r²SCAN+D3(BJ) predicts that Nb2TiSnS8 (P-1, No. 2) (under uniaxial strain of +3% in the [001] direction) has a lattice constant a of 6.728 Å, a lattice constant b of 6.703 Å, a lattice constant c of 7.238 Å, a density of 3.992 g/cm³, a mean distance to the nearest neighbour of 2.469 Å and a shortest distance from S to its first shell of neighbours of 2.448 Å.
DFT-r2SCAN gives Sc3Zr2TiCo6 (Cmmm) (+1.2% biaxial strain in the (001) plane) (remark: doubtful) a lattice constant a of 4.489 Å, a lattice constant b of 13.47 Å, a lattice constant c of 6.274 Å, a density of 6.291 g/cm³, a mean distance to the nearest neighbour of 2.685 Å and a shortest distance from Ti to its first shell of neighbours of 2.655 Å.